PBEsol run on Ca2Rh2Sb(100) surface in #15, 4.8 Å film finished: density of states N(E) averaged over approximately EF ± 0.2 eV = 0.650 states/eV per atom
BLYP run on KRhF6 in #166 finished: density of states N(E) averaged over approximately EF ± 0.2 eV = 0.796 states/eV per atom, spin polarization ratio near the Fermi energy = -99.97 %, largest on-site spin moment = 1.111 μ_B
r2SCAN run on SrPtSb(11-20) surface in #187, 4.5 Å film (remark: doubtful) finished: density of states N(E) averaged over approximately EF ± 0.2 eV = 0.764 states/eV per atom
LDA run on VB3(11-20) surface in #166, 4.4 Å film finished: density of states N(E) averaged over approximately EF ± 0.2 eV = 0.350 states/eV per atom
r2SCAN-L run on MgRhZn in #139 finished: density of states N(E) averaged over approximately EF ± 0.2 eV = 0.438 states/eV per atom
PBEsol run on LuPd2Si(100) surface in #62, 7.1 Å film finished: density of states N(E) averaged over approximately EF ± 0.2 eV = 0.749 states/eV per atom
r2SCAN run on SrNiGeN in P4/nmm (remark: doubtful) finished: density of states N(E) averaged over approximately EF ± 0.2 eV = 0.271 states/eV per atom
r2SCAN run on Co4Ni3 in #71 finished: density of states N(E) averaged over approximately EF ± 0.2 eV = 0.795 states/eV per atom, spin polarization ratio near the Fermi energy = -66.54 %, largest on-site spin moment = 1.987 μ_B
LDA run on Co2AlSi in #225 finished: density of states N(E) averaged over approximately EF ± 0.2 eV = 0.605 states/eV per atom, average vF = 3.424 10⁵ m/s, spin polarization ratio near the Fermi energy = 0.96 %, largest on-site spin moment = 0.452 μ_B
PBEsol run on SnCoGe(110) surface in #216, 10.4 Å film (remark: doubtful: the k-mesh, or the interpolation on it, may be too coarse) finished: density of states N(E) averaged over approximately EF ± 0.2 eV = 0.694 states/eV per atom
LDA run on YInBi2, thin film exposing the (110) face, about 9 Å thick (remark: doubtful) finished: density of states N(E) averaged over approximately EF ± 0.2 eV = 0.491 states/eV per atom
HSE06 run on MoSi2, (101) film, about 12 Å thick, with Al for the outermost Si finished: density of states N(E) averaged over approximately EF ± 0.2 eV = 0.565 states/eV per atom
PBEsol run on Rh2In3, thin film exposing the (0001) face, about 11 Å thick finished: density of states N(E) averaged over approximately EF ± 0.2 eV = 0.547 states/eV per atom
HSE06 run on Nb2Pd(100) surface in #69, 3.6 Å film finished: density of states N(E) averaged over approximately EF ± 0.2 eV = 0.790 states/eV per atom
r2SCAN run on TaRh3(0001) surface in #194, 8.8 Å film finished: density of states N(E) averaged over approximately EF ± 0.2 eV = 1.184 states/eV per atom
r2SCAN run on SrNi2Ge(11-20) surface in #166, 6.1 Å film finished: density of states N(E) averaged over approximately EF ± 0.2 eV = 0.686 states/eV per atom
LDA run on Y3C2 in R-3m, (11-20) surface, 9.0 Å film finished: density of states N(E) averaged over approximately EF ± 0.2 eV = 0.434 states/eV per atom
r2SCAN run on Zr2MoCu in #123 finished: density of states N(E) averaged over approximately EF ± 0.2 eV = 0.860 states/eV per atom, average vF = 3.781 10⁵ m/s
PBEsol run on Sc4AsTe3 in #139 finished: density of states N(E) averaged over approximately EF ± 0.2 eV = 0.517 states/eV per atom, G_VRH = 37.29 GPa, isotropic Young's modulus in the Voigt–Reuss–Hill (VRH) scheme = 95.51 GPa, c11 = 182.7 GPa, c12 = 22.76 GPa, c13 = 25.43 GPa
MS1 run on Sc2InN(001) surface in #63, 11.2 Å film finished: density of states N(E) averaged over approximately EF ± 0.2 eV = 0.556 states/eV per atom
r2SCAN run on Hf2ZrNbN3(11-20) surface in #160, 7.9 Å film finished: density of states N(E) averaged over approximately EF ± 0.2 eV = 0.509 states/eV per atom
HSE06 run on Au3Sn2Bi(100) surface in #11, 14.4 Å film (remark: doubtful) finished: density of states N(E) averaged over approximately EF ± 0.2 eV = 0.373 states/eV per atom
OFR2 run on VW3N4 in #44 finished: density of states N(E) averaged over approximately EF ± 0.2 eV = 0.512 states/eV per atom
HSE06 run on Fe5Ni6Ge in Immm, (001) surface, 10.5 Å film finished: density of states N(E) averaged over approximately EF ± 0.2 eV = 0.324 states/eV per atom, spin polarization ratio near the Fermi energy = -25.60 %
PBEsol run on Y6MoSb2 in P-62m, (10-10) surface, 14.0 Å film finished: density of states N(E) averaged over approximately EF ± 0.2 eV = 0.903 states/eV per atom
PBEsol run on La3Pd2NiSn3(10-10) surface in #189, 13.1 Å film finished: density of states N(E) averaged over approximately EF ± 0.2 eV = 0.514 states/eV per atom
HSE06 run on Hf4O in #43 finished: density of states N(E) averaged over approximately EF ± 0.2 eV = 0.344 states/eV per atom
LDA run on L12 VIr3(311) surface, 5.7 Å film finished: density of states N(E) averaged over approximately EF ± 0.2 eV = 1.201 states/eV per atom
r2SCAN run on TiTa(001) surface in #129, 19.3 Å film finished: density of states N(E) averaged over approximately EF ± 0.2 eV = 1.587 states/eV per atom
TM run on CaRu2C2(100) surface in #139, 5.7 Å film finished: density of states N(E) averaged over approximately EF ± 0.2 eV = 0.485 states/eV per atom
HSEsol run on Ti2CoIn(100) surface in #12, 12.3 Å film finished: density of states N(E) averaged over approximately EF ± 0.2 eV = 0.506 states/eV per atom
PBEsol run on VMoRu in P4/nmm, (100) surface, 4.5 Å film (remark: doubtful) finished: density of states N(E) averaged over approximately EF ± 0.2 eV = 1.394 states/eV per atom